First-principles data

monoclinic Fe3PdPt6 [#11] was studied in r2SCAN, where its mean Bader basin volume (Fe) equals 9.8 Å³, its mean Bader basin volume (Pd) equals 14.2 Å³ and its mean Bader basin volume (Pt) equals 16.9 Å³.
Within r2SCAN, Zr3TaC2N2 [R-3m] is found to have a mean Bader basin volume (Zr) of 11.3 Å³, a mean Bader basin volume (Ta) of 11.2 Å³, a mean Bader basin volume (C) of 12.8 Å³ and a mean Bader basin volume (N) of 12.8 Å³.
Within r²SCAN+rVV10, Rb2CeI6 [P21/c] is found to have a mean Bader basin volume (Rb) of 30.0 Å³, a mean Bader basin volume (Ce) of 20.2 Å³ and a mean Bader basin volume (I) of 53.0 Å³.
Within r2SCAN, Hf3Fe8Ga [R3m] is found to have a mean Bader basin volume (Hf) of 14.0 Å³, a mean Bader basin volume (Fe) of 13.8 Å³ and a mean Bader basin volume (Ga) of 15.8 Å³.
Within r2SCAN, hexagonal Sr2IrIn3 [#194] is found to have a mean Bader basin volume (Sr) of 19.9 Å³, a mean Bader basin volume (Ir) of 30.6 Å³ and a mean Bader basin volume (In) of 26.8 Å³.
triclinic NaReH2Cl8 [#2] was studied in r²SCAN+rVV10, where its mean Bader basin volume (Na) equals 9.3 Å³, its mean Bader basin volume (Re) equals 12.4 Å³, its mean Bader basin volume (H) equals 3.9 Å³ and its mean Bader basin volume (Cl) equals 30.1 Å³.
CsV2I8 [P-1] was studied in r²SCAN+U+rVV10, where its mean Bader basin volume (Cs) equals 41.3 Å³, its mean Bader basin volume (V) equals 12.7 Å³ and its mean Bader basin volume (I) equals 49.5 Å³.
Within r2SCAN, Ni3In [I4/mmm] is found to have a mean Bader basin volume (Ni) of 12.1 Å³ and a mean Bader basin volume (In) of 14.3 Å³.